First-principles data

When the band of the wag of CH2 bonded to C and N (mixed with the umbrella of CH3 bonded to C; one mode per cell) at the reacting site after the step Si-H* + Hf(NEtMe)4 → Si-NEtMe* + HfH(NEtMe)3 on Si(100)-(2×1), with one H on each dimer atom (1.2 nm² cell) is calculated with DFT-PBEsol (remark: not checked against measurements; the product may have lower forms; rough, from few k-points), the sum of the two in-plane components of the infrared intensity per cell is 1.7 km/mol.
We ran r²SCAN+rVV10//rev-vdW-DF2 on cyclic surface species [CH(SiH2)CHCHCHCH] on the Si termination of NiSi2(111) (remark: the same calculation in rev-vdW-DF2 missed its lab check) and found that its formation energy relative to SiH4(g), CH4(g) and H2(g) is 5.00 eV.
When the reaction O-H* + Ru(PhEt)(Et-chd) → O-Ru(PhEt)(Et-chd·H)* (Ru(PhEt)(Et-chd) = (1-ethyl-1,4-cyclohexadiene)(ethylbenzene)ruthenium) at a full inhibitor layer of (dimethylamino)trimethylsilane (bound by SiMe3(NMe2) + H* → SiC3H9* + C2H7N; 0.7 per nm²) on amorphous SiO2 with a methylated surface, used as a model of SiOCH, having 2.8 Si-CH3 and 1.4 OH per square nanometer (surface cell area 1.45 nm², p = 10 Pa) is calculated with transition-state theory on HSE06-D3(BJ)//r²SCAN+rVV10 (remark: not checked against measurements; a spectator ligand has slipped on or left its metal; crowded by its periodic images; one patch of a glass that a learned potential made; the slab may have a lower form; with estimated vibrations), the kB T² d ln k/dT for the reaction from the adsorbed state at 250 °C is 2.28 eV, the log10 of the surface reaction rate constant relative to the adsorbed state, k in s⁻¹, T = 250 °C is -9.3 and the lg(rf / s⁻¹) per site, reverse reaction excluded, T = 250 °C is -16.5.
We ran harmonic transition-state theory on RPBE//rev-vdW-DF2 on the reaction Mo((CH3)3CN)2(N(CH3)2)2* → Mo(CH3C(CH2)(CH3)N)((CH3)3CN)(N(CH3)2)2* + H* on Mo(110) precovered with 9.1 NH per nm² (periodic surface cell of 1.75 square nanometres) (remark: it may split as it lands; the layer rearranges into a higher form than its reference, and a lower one may exist; getting through the layer probably has a higher barrier; may be too fast, as any rise to the separated fragments isn't counted; the reactant is unbound in this method, so this means little) and found that its log10(kf/s⁻¹) at 200 °C is -28.2, its log10(kf/s⁻¹) at 300 °C is -22.1 and its log10(kf/s⁻¹) at 400 °C is -17.8.
We ran LAK on r²SCAN geometries on an O atom (bonded to 2 In and 1 Zn; 2.96 Å from the defect) at an O vacancy holding two H (charge 0; as two H on metals; the missing O was bonded to 2 In, 1 Ga and 1 Zn; nearest metals In at 2.1 Å, Zn at 2.2 Å, Ga at 2.3 Å, In at 2.6 Å and Zn at 3.0 Å) in amorphous InGaZnO4 (remark: such values missed their lab check; a learned potential made the glass) and found that its ¹⁷O quadrupolar coupling constant C_Q is 4.78 MHz.
We ran r²SCAN on HSE06 geometries on oxygen on the carbon site in 4H-SiC (4H polytype, charge +1, spin 1/2, on the hexagonal site of C, about Cs symmetry, nucleus: O with 3 Si at 1.83 to 1.85 Å, part of the defect, 2.6 Å from the atom with the most spin) and found that its eQV_zz/h at the ¹⁷O nucleus is 6.01 MHz and its Voronoi atomic spin population ρ is 0.106 electrons.
When an In atom (bonded to 6 O; 3.72 Å from the defect) at an O vacancy holding one H (charge +1; as H on metal; the missing O was bonded to 3 In; nearest metals In at 2.0 Å, In at 2.3 Å, In at 2.5 Å, Zn at 3.6 Å and In at 3.7 Å) in amorphous In-Ga-Zn oxide (In:Ga:Zn = 3:1:2) is calculated with DFT-r2SCAN (remark: such values missed their lab check, which had only other elements; a learned potential made the glass), the ¹¹⁵In nuclear quadrupole coupling constant (C_Q) is -234 MHz and the EFG tensor asymmetry is 0.34.
We ran r²SCAN+rVV10//rev-vdW-DF2 on an adlayer of atomic N on Ni(111) (0.85 nm² cell) (remark: not checked against measurements; at best metastable in rev-vdW-DF2; lies above a mixture of thinner and denser layers in rev-vdW-DF2; its magnetic state may differ from rev-vdW-DF2's) and found that its E_f per adsorbate at 16.5 nm⁻² (average, referenced to N2(g)) is 1.02 eV.